First-principles data

- La2CdCu (P4/mmm, no. 123): LDA formation energy -0.19 eV/atom
- AuGaSn (F-43m, no. 216): r2SCAN formation energy -0.11 eV/atom
- Mg4LaAl3 (P4/mmm, no. 123): LDA formation energy -0.11 eV/atom
- ScCdGaAl (Pmmm, no. 47): MS-PBEl (remark: doubtful: it includes the strain energy of another functional's geometry) formation energy -0.40 eV/atom